First-principles data

Formula & Symmetry & System & Theory & E_vac − E_VBM [eV] \\
\hline
pyrite-type CoPS(100) & - & no spin & r2SCAN+rVV10 & 5.4 \\
BeAl2SeS3(100) & No. 62 & - & r2SCAN+rVV10 & 6.0 \\
Ba3HfSnSe4S3(11-20) & No. 173 & - & r2SCAN+rVV10 & 3.8 \\
La2Al4O9(111) & No. 55 & - & r²SCAN & 5.8 \\
RbCu2TaTe4(010) & No. 40 & - & r2SCAN+rVV10 & 4.1 \\
CaHfTeO6(010) & No. 33 & - & r²SCAN & 6.8 \\
Ca4MgTe5 & R-3m & (01-12) surface & r2SCAN+rVV10 & 5.2 \\
AlP(001) & No. 10 & - & r²SCAN & 5.9 \\
NaInSi2O6 & C2/c & (11-1) surface & r²SCAN & 6.5 \\
OsTeSe & P213 & (100) surface & r²SCAN & 4.9 \\
ordered Ba0.2Sr0.8Te(110) & No. 139 & - & r2SCAN+rVV10 & 4.7 \\
ordered MgSe0.75S0.25(11-28) & No. 187 & - & r2SCAN+rVV10 & 5.4 \\
CuCrO4 & Imma & (001) surface & r2SCAN+U & 8.4 \\
Ag20Bi3RuF32(100) & No. 82 & - & r²SCAN & 5.8 \\
MgIn2SnN4 & Pmn21 & (110) surface & r2SCAN+rVV10 & 5.2 \\
Cu3TaO4(100) & No. 15 & - & r2SCAN+U+rVV10 & 5.5 \\
Gd5IrSb4(001) & No. 87 & - & r2SCAN+rVV10 & 4.3 \\
LiSrOF(101) & No. 62 & - & r²SCAN & 4.4 \\
LiZr2N3(131) & No. 12 & - & r²SCAN & 4.3 \\
CuSe2O5 & C2/c & (100) surface & r2SCAN+U+rVV10 & 6.3 \\
Mg6Sb2Te3(100) & No. 44 & - & r2SCAN+rVV10 & 5.4 \\
HfO2 & Pbca & (211) surface & r²SCAN & 6.9 \\
NiSb2O6 & P42/mnm & (110) surface & r2SCAN+U & 7.2 \\
BaAuBi(11-24) & No. 194 & - & r2SCAN+rVV10 & 3.6 \\
KMgBi(001) & No. 129 & - & r²SCAN & 2.3 \\
Ba2PdO3(001) & No. 71 & - & r2SCAN+rVV10 & 2.4 \\
NiPSe(100) & No. 60 & no spin & r²SCAN & 5.4 \\
K3SbS3(100) & No. 198 & - & r2SCAN+rVV10 & 4.2 \\
CuAlO2(10-10) & No. 194 & - & r²SCAN & 4.7 \\
Cs2NaInBi2(010) & No. 72 & - & r2SCAN+rVV10 & 2.1 \\
As2O5 & C2/c & (110) surface & r2SCAN+rVV10 & 9.5 \\
PdSeS & P21/c & (001) surface & r2SCAN+rVV10 & 5.0 \\